Calculated properties

vdW-DF-C09 run on Hf2ZrS6 (C2/m), ultrathin sheet, 1L nanosheet finished: ionisation energy = 6.3 eV
PBEsol run on GaAlN2 (P3m1), (11-20) surface, 4.7 Å film finished: surface energy σ = 2.2 J/m²
PBEsol run on MgZnGa4O8 (F-43m) finished: CBM effective mass = 0.26 m_e
PBE run on EuPd2Si2 (I4/mmm) (remark: doubtful) finished: DOS within ~0.2 eV of EF = 1.109 states/eV per atom, degree of spin polarisation around EF = 45.81 %
PBEsol run on Ta2O5 (Pmmn), (010) face, slab thickness = 6.5 Å finished: surface energy σ = 0.8 J/m²
PBE+D3(BJ) run on CuGaSe2 (P3m1), Sn_Ga, site fraction 1/9 (remark: doubtful: it includes the strain energy of another functional's geometry) finished: energy of substitution = 0.6 eV
B3LYP run on In4AsP2Sb (P-42m) (remark: doubtful: the run may have ended in a false, metastable or unconverged electronic or spin state) finished: computed bandgap = 0.0 eV
PBEsol run on Zr2CN (R-3m), (11-20) surface, 4.9 Å film finished: computed bandgap = 0.0 eV